Calculated properties

Calculations on YbFe2O4 [No. 166] with PBE+D3 (remark: D3 may have made this false) yield an enthalpy of formation of -1.87 eV atom⁻¹. Calculations on orthorhombic silicon phosphide [No. 36] with GGA-PBE yield an enthalpy of formation of -0.17 eV atom⁻¹. Measurements on it find a formation enthalpy of -61.9 kJ/mol (298 K). Calculations on Mn5Si3-type Zr5Si3 [P63/mcm] with PET-MAD (a learned potential that was trained on r²SCAN), at its own relaxed structure and not DFT's yield an enthalpy of formation of -0.88 eV atom⁻¹. Experiment gives it a formation enthalpy of -576.1 kJ/mol, or -0.7464 eV/atom (hexagonal). With revTPSS, we obtain for BeAl6O10 (beryllium hexaaluminate) [No. 14] an enthalpy of formation of -3.05 eV atom⁻¹. In experiments on BeAl6O10 (phase not stated), the formation enthalpy is -1344.9 kcal/mol, or -3.4306 eV/atom (298 K).